DFT results

[r²SCAN] rhombohedral LaAlO3 (R-3c), As migration by the interstitial mechanism, path: the lowest for long-range travel, charge +3 (remark: rough, as the host's stress is far from linear; an unconfirmed saddle; a doubtful electronic state; it may have changed its form; not checked against measurements): migration barrier at +1% strain under uniaxial stress along [100] in the most favourable orientation = 1.156 eV